{"formula": "the Σ9 (110) twist grain boundary in bcc Ta", "xc": "LAK + Landauer transport", "remark": "the same calculation in r2SCAN missed its lab check; may include another fault beside the boundary", "specific resistance [fΩ m²]": 1.10, "average probability of electron reflection [%]": 64.2, "area-normalized Landauer conductance [×10¹⁵ S/m²]": 0.5833}
{"formula": "the Al-terminated θ-CuAl2(110) / 8.2 Cl atoms per nm² / Al2-terminated θ-CuAl2(110) junction", "case": "listed from the bottom up, close-packed rows parallel", "xc": "LAK + Landauer transport", "remark": "the same calculation in r2SCAN missed its lab check on sharp joins of pure metals; an idealized interface; tunneling, so only an order of magnitude", "specific resistance [fΩ m²]": 275, "average probability of electron reflection [%]": 99.6, "area-normalized Landauer conductance [×10¹⁵ S/m²]": 0.003622}
{"formula": "Ir/TaN/Ir trilayer of fcc Ir(111) and rock-salt TaN(001), the TaN being 4 atomic planes thick", "case": "listed from the bottom up, matched at 15:10:15 surface cells, strained by up to 1.5%, each crystal's close-packed rows turned from the last one's by 4° then 4°, the two leads twinned", "xc": "LAK + Landauer transport", "remark": "the same calculation in r2SCAN missed its lab check on sharp joins of pure metals; an idealized interface", "specific resistance [fΩ m²]": 7.57, "average probability of electron reflection [%]": 93.4, "area-normalized Landauer conductance [×10¹⁵ S/m²]": 0.1233}
{"formula": "the fcc Cu(111) / 12 Cl atoms per nm² / fcc Cu(111) junction", "case": "listed from the bottom up, close-packed rows parallel, the two leads aligned", "xc": "r²SCAN + Landauer transport", "remark": "this method missed its lab check on sharp joins of pure metals; an idealized interface; tunneling, so only an order of magnitude", "specific resistance [fΩ m²]": 182, "average probability of electron reflection [%]": 99.5, "area-normalized Landauer conductance [×10¹⁵ S/m²]": 0.005482}
{"formula": "Σ83 (119)[1-10] symmetric tilt grain boundary in fcc Ir", "xc": "PBEsol with spin–orbit coupling + Landauer transport", "remark": "the same calculation in r2SCAN missed its lab check; may not be converged", "specific resistance [fΩ m²]": 0.614, "average probability of electron reflection [%]": 54.3, "area-normalized Landauer conductance [×10¹⁵ S/m²]": 0.8850}
{"formula": "the rock-salt TiC(001) / fcc Ir(111) junction", "case": "listed from the bottom up, matched at 11:16 surface cells, strained by up to 1%, each crystal's close-packed rows turned from the last one's by 4°", "xc": "LAK + Landauer transport", "remark": "the same calculation in r2SCAN missed its lab check on sharp joins of pure metals; an idealized interface", "specific resistance [fΩ m²]": 3.32, "average electron reflection probability R from the lower TiC side [%]": 37.8, "mean electron reflectance for downward incidence from the upper Ir [%]": 89.6, "area-normalized Landauer conductance [×10¹⁵ S/m²]": 0.1918}
{"formula": "asymmetric 48.2° grain boundary (5 -7 1)/(-1 -1 1) (Σ15) in CsCl-type NiAl", "xc": "LAK + Landauer transport", "remark": "the same calculation in r2SCAN missed its lab check on pure metals' clean boundaries", "specific resistance [fΩ m²]": 0.909, "mean electron reflectance with the (5 -7 1) grain as the incident side [%]": 47.6, "mean electron reflectance with the (-1 -1 1) grain as the incident side [%]": 50.1, "area-normalized Landauer conductance [×10¹⁵ S/m²]": 0.5381}
{"formula": "asymmetric 35.4° grain boundary (1 -4 1)/(-11 -4 5) (Σ27) in fcc Rh", "xc": "r²SCAN + Landauer transport", "remark": "this method missed its lab check", "specific resistance [fΩ m²]": 0.445, "mean electron reflectance with the (1 -4 1) grain as the incident side [%]": 51.4, "mean electron reflectance with the (-11 -4 5) grain as the incident side [%]": 51.0, "area-normalized Landauer conductance [×10¹⁵ S/m²]": 1.149}
{"formula": "Ru(0001)/a-TaN/Ru(0001) sandwich with a roughly 15 Å melt-quenched TaN layer between hcp Ru electrodes", "case": "the lowest in energy of 3 small samples, listed from the bottom up, close-packed rows parallel", "xc": "PBEsol + Landauer transport", "remark": "the same calculation in r2SCAN missed its lab check on sharp joins of pure metals; a learned potential made the glass", "specific resistance [fΩ m²]": 6.87, "average probability of electron reflection [%]": 92.0, "area-normalized Landauer conductance [×10¹⁵ S/m²]": 0.1339}
{"formula": "the (21-34) twin boundary in WC-type MoP", "xc": "LAK + Landauer transport", "remark": "the same calculation in r2SCAN missed its lab check on pure metals' clean boundaries", "specific resistance [fΩ m²]": 1.95, "average probability of electron reflection [%]": 57.6, "area-normalized Landauer conductance [×10¹⁵ S/m²]": 0.2961}
{"formula": "Σ19 (331)[1-10] symmetric tilt grain boundary in fcc Au", "xc": "PBEsol with spin–orbit coupling + Landauer transport", "remark": "the same calculation in r2SCAN missed its lab check", "specific resistance [fΩ m²]": 0.369, "average probability of electron reflection [%]": 24.6, "area-normalized Landauer conductance [×10¹⁵ S/m²]": 0.6669}
{"formula": "the bcc W(110) / 4 atomic planes of bcc Mo(110) / bcc W(110) junction", "case": "listed from the bottom up, strained by up to 0.4%, close-packed rows parallel", "xc": "LAK + Landauer transport", "remark": "the same calculation in r2SCAN missed its lab check on sharp joins of pure metals; an idealized interface", "specific resistance [fΩ m²]": 0.210, "average probability of electron reflection [%]": 12.8, "area-normalized Landauer conductance [×10¹⁵ S/m²]": 0.6121}